compound & space group & theory & remark & ΔH$_{mix}$ relative to AlPSe$_3$ (C2/m) and AlPS$_3$ (C2/m) [meV per atom] \\
\hline
Al$_2$P$_2$Se$_5$S & Cm & PBEsol+D3 & doubtful: it includes the strain energy of another functional's geometry & 29.28 \\